DFT results

1. bare W(110), surface W atom (bonded to 10 W, and to C of the adsorbate; level with the adsorbate-free surface's top heavy atom; one of 3 alike) beside the adsorbed product of the step Ru(dmbd)(CO)3 → Ru(dmbd)(CO)2* + CO* (dmbd = 2,3-dimethylbutadiene), coverage 0.88 per nm²: RPBE ΔSCF on r²SCAN+rVV10 geometries (remark: its lab check passed, but had no case like this; the product may have lower forms) W 4f7/2 binding energy (referenced to the Fermi level, calibrated to one measured line) 31.17 eV, W 4f7/2 CLS relative to the substrate component -0.22 eV